{"compound": "CuPt-ordered Ga2PAs", "space_group": "R3m", "system": "+1.5% uniaxial strain along [11-20]", "method": "GFN1-xTB (tight binding)", "min. optical phonon freq. at Γ (imag. as negative) [cm^-1]": 58.29}
{"compound": "RuPt", "space_group": "R-3m", "system": "+1% biaxial strain in the (0001) plane, other dimensions held", "method": "PBEsol", "min. optical phonon freq. at Γ (imag. as negative) [cm^-1]": 119.1}
{"compound": "KMgAs", "space_group": "#129", "method": "PET-OMAD-S (machine-learned potential)", "min. optical phonon freq. at Γ (imag. as negative) [cm^-1]": 98.57}
{"compound": "Ba2PCl", "space_group": "#166", "system": "+1.5% biaxial strain in the (10-10) plane", "method": "PBEsol", "min. optical phonon freq. at Γ (imag. as negative) [cm^-1]": 71.66}
{"compound": "CuPt-ordered Ga0.5Al0.5As", "method": "PET-MAD-S 1.6 (machine-learned potential)", "min. optical phonon freq. at Γ (imag. as negative) [cm^-1]": 68.57}
{"compound": "anatase-type ZrO2", "space_group": "I41/amd", "method": "PBEsol", "min. optical phonon freq. at Γ (imag. as negative) [cm^-1]": 128.2, "mean high-frequency relative permittivity": 4.476, "isotropically averaged refractive index n(λ → ∞)": 2.116, "optical anisotropy Δn (n_e − n_o)": -0.048, "measured": "ZrO2 (baddeleyite, P21/c): size of the birefringence = 0.07 (greatest minus least index); ZrO2 (phase not stated): refractive index = 2.2 (average index); ZrO2 (tetragonal, P42/nmc): electronic permittivity = 4.9 (orientation average)"}
{"compound": "PtS2", "space_group": "P-3m1", "system": "+1% uniaxial strain along [1-100]", "method": "MACE-MPA-0+D3(BJ) (machine-learned potential)", "remark": "doubtful: it relaxed to a cell whose proportions differ from the given one's by over 8%", "min. optical phonon freq. at Γ (imag. as negative) [cm^-1]": 274.8}
{"compound": "CuCo2P2I2", "space_group": "#216", "method": "MACE-MPA-0 (machine-learned potential)", "min. optical phonon freq. at Γ (imag. as negative) [cm^-1]": -121.0}
{"compound": "rhodium(III) oxide", "space_group": "#167", "system": "+3% biaxial strain in the (0001) plane, other dimensions held", "method": "PBEsol", "min. optical phonon freq. at Γ (imag. as negative) [cm^-1]": 181.2}
{"compound": "AgCuAl2", "space_group": "#187", "method": "PBE", "min. optical phonon freq. at Γ (imag. as negative) [cm^-1]": 66.89}
{"compound": "Al6PAs5", "space_group": "#156", "method": "SevenNet-l3i5 (machine-learned potential)", "min. optical phonon freq. at Γ (imag. as negative) [cm^-1]": 43.45}
{"compound": "tetragonal palladium oxide", "method": "PET-MAD-S 1.6+D3(BJ) (machine-learned potential)", "min. optical phonon freq. at Γ (imag. as negative) [cm^-1]": 161.7}
{"compound": "Ge3Si5", "space_group": "Amm2", "system": "-2% biaxial strain in the (100) plane", "method": "SevenNet-0 (machine-learned potential)", "min. optical phonon freq. at Γ (imag. as negative) [cm^-1]": 96.64}
{"compound": "KCdSb", "space_group": "#129", "method": "r2SCAN", "min. optical phonon freq. at Γ (imag. as negative) [cm^-1]": 26.31}
{"compound": "cubic boron phosphide", "system": "+2.25% biaxial strain in the (001) plane", "method": "PBEsol", "min. optical phonon freq. at Γ (imag. as negative) [cm^-1]": 796.3}
{"compound": "In3Te2S", "space_group": "#139", "method": "MACE-MPA-0 (machine-learned potential)", "min. optical phonon freq. at Γ (imag. as negative) [cm^-1]": -67.45}